Simulation summary

At the r2SCAN on r2SCAN+rVV10 geometries level, a surface Ru atom (bonded to 9 Ru, and to Br of the adsorbate; 1.2 Å below the adsorbate-free surface's top heavy atom; one of 2 alike) beside reacted TiBr4 (split into Br3Ti (on O and Ru) and Br (on Ru)) on O-precovered Ru(0001) (0.25 ML, hcp sites, 2×2) (coverage 0.99 × 10¹⁴ cm⁻²) (remark: other products may be lower) shows a ground-state q_Bader(Ru) of 0.06 e, a Ru Bader charge (core-hole state, incl. hole charge) of -0.23 e and an initial-state Ru 3d5/2 CLS range over like atoms (max − min) of 0.25 eV.